LiVSe2 in R3m, (11-20)-oriented surface, film 16.8 angstroms in thickness / LDA / ionisation energy 4.72 eV
alpha-PbO2-type SnO2 in Pbcn, (110) surface, 3.7 Å film / BEEF-vdW / ionisation energy 7.93 eV; vs experiment: SnO2 (P42/mnm): ionisation energy = 7.9 eV (valence band maximum relative to vacuum)
KTlCdSnTe4 in I222, (001)-oriented surface, film 12.7 angstroms in thickness / r2SCAN / ionisation energy 5.69 eV
Cs2OsO2Cl4 in I4/mmm, (100)-oriented surface, film 7.2 angstroms in thickness / PBEsol / ionisation energy 5.80 eV
Sr2CuGaO3S in P4/nmm, (100) surface, 9.6 Å film / HSE06 / ionisation energy 3.58 eV
Mg2SeTe in P4/mmm, (110)-oriented surface, film 8.6 angstroms in thickness / LDA / ionisation energy 5.44 eV
Hf3Ti2S5Se5 in Cm, 2D form, 2L / HSE06+D3(BJ) / ionisation energy 6.06 eV
GdO2 in C2/m, (010)-oriented surface, film 3.9 angstroms in thickness / HISS / ionisation energy 6.30 eV
Cu2HgSiS2Se2 in Fmm2, (110)-oriented surface, film 13.9 angstroms in thickness / PBEsol / ionisation energy 5.46 eV
Li3NbO4 in I4/mmm, (100)-oriented surface, film 10.2 angstroms in thickness / rev-vdW-DF2 / ionisation energy 6.31 eV
SrPdF6 in R-3m, (11-20)-oriented surface, film 14.5 angstroms in thickness / PBEsol / ionisation energy 8.41 eV
NaO in Cmce, (110) surface, 10.7 Å film / WC / ionisation energy 3.11 eV
TiRuO3 in P21/m, (110) surface, 10.8 Å film / PBEsol+U / ionisation energy 4.70 eV
PbSnPo2 in R-3m, (11-20)-oriented surface, film 9.2 angstroms in thickness / BEEF-vdW / ionisation energy 4.57 eV
CaSn2Te3, slab model of the (001) surface, film thickness ~13 Å, {110}-oriented with respect to the parent cubic axes, Se in place of the outermost Te / LDA / ionisation energy 5.36 eV
KNaEuNbO5 in P4/nmm, (100)-oriented surface, film 5.6 angstroms in thickness / PBEsol / ionisation energy 4.22 eV
K2NaRhF6 in Fm-3m, (110) surface, 11.8 Å film / r2SCAN+SOC / ionisation energy 5.28 eV
BeZn2STe2 in P63mc, (10-10)-oriented surface, film 10.4 angstroms in thickness / HSE12+SOC / ionisation energy 5.62 eV
BaZnTiSe4 in P4/nbm, (100)-oriented surface, film 16.3 angstroms in thickness / HSE06 / ionisation energy 6.41 eV
CsBrF6 in R-3m, (11-20)-oriented surface, film 8.6 angstroms in thickness / PBEsol / ionisation energy 7.94 eV
TaO2 in P21/c, (010)-oriented surface, film 7.2 angstroms in thickness / optB88-vdW / ionisation energy 4.57 eV
CdInSbSe in R3m, (11-20) surface, 11.2 Å film / HSEsol / ionisation energy 5.38 eV
CsIO3 in Pmn21, (110)-oriented surface, film 15.0 angstroms in thickness / N12 / ionisation energy 5.66 eV
VAlO3 in P21/m, (110)-oriented surface, film 10.4 angstroms in thickness / HSE06 (remark: not the ground state) / ionisation energy 6.23 eV